DFT results

amorphous SiOCN with 11% H (modelled as Si40O40N18C10H14), reaction Si-C + HCl → Si-Cl + H-C of one molecule with one Si-C bond, at one 1.98 Å bond picked for a low transition state, with the attacked Si bonded to 3 O and 1 C, and the leaving C to 2 H and 2 Si at angles of 101°, 102° and 140° to the bond
functional: r2SCAN+rVV10
remark: this method missed its lab check on reaction energies; the glass is a bond-switching model; includes a lasting rearrangement of the glass
reaction energy (from the free gas and the empty glass, negative if favourable): -2.76 eV

amorphous SiO2 with 4.1 OH per nm², reaction O-H* + O-Al(OMe)2* → (O)2Al(OMe)* + MeOH (later ligand exchange; following O-H* + Al(OMe)3 → O-Al(OMe)2* + MeOH; the grafted Al is bonded to one O and one OH of the surface), 1.45 nm² cell
functional: r2SCAN+rVV10
remark: not checked against measurements; one patch of a glass that a learned potential made
reaction energy (to the separated products): 1.65 eV
reaction energy (to the separated products, at the best site found): 1.34 eV
reaction energy (to the adsorbed products, before desorption): -0.12 eV
desorption energy of the gaseous product: 1.78 eV

reaction Ti(CH3)2Cp2* + H* → Ti(CH3)Cp2* + CH4* on Si/Ti-terminated C54-TiSi2(131) (axes a < b < c)
functional: r2SCAN+rVV10//rev-vdW-DF2
remark: this method puts whole depositions too far uphill; an adsorbate's ring lies on the surface, and has nearly left its metal
reaction energy (each species adsorbed separately): -1.52 eV

cyclo[C(O)CCH2CHCCCH2CH2]* → cyclo[CCCH2CH2CCCH2CH]* + O* on Ir(100)
functional: RPBE//rev-vdW-DF2
remark: not checked against measurements
reaction energy (each species adsorbed separately): 0.02 eV

a-In2O3, reaction In-O + CH3OH → In-OCH3 + H-O of one molecule with one In-O bond, one representative scissile bond (2.19 Å), attacked In centre bound to 6 O, leaving-group O bound to 4 In at 97°, 98° and 99° to the scissile bond
functional: rev-vdW-DF2 on r2SCAN+rVV10 geometries
remark: the same calculation in r2SCAN+rVV10 missed its lab check on reaction energies; a learned potential made the glass; other bonds change too; the search is unsure in glasses with a metal; the molecule splits at another bond first; the attacked bond doesn't fully break
reaction energy (from the free gas and the empty glass, negative if favourable): 3.55 eV

(CH3)2NNH2(ads) → CH3N(CH2)NH2(ads) + H(ads) on the Co(0001) surface
functional: rev-vdW-DF2
remark: not checked against measurements
reaction energy (each species adsorbed separately): -0.16 eV

otherwise H-covered Si(001)-2×1 with rebonded SB steps, reaction SiCl3* + H* → SiCl2* + HCl(g) (elimination from an adsorbed fragment; the group's Cl leaves with the other site's H, and its Si atom bonds to that site) at two neighbouring rebonded atoms at a step's foot (Si-SiCl3 and Si-H), 4.73 nm² cell
functional: HSE06-D3(BJ)//r2SCAN+rVV10
remark: not checked against measurements
reaction energy (to the separated products): 2.03 eV

decomposition of SiHCH₃* into SiCH₃* and H* over the Mo/Si-terminated (110) facet of MoSi₂ in its tetragonal phase
functional: rev-vdW-DF2
remark: not checked against measurements
reaction energy (each species adsorbed separately): 0.13 eV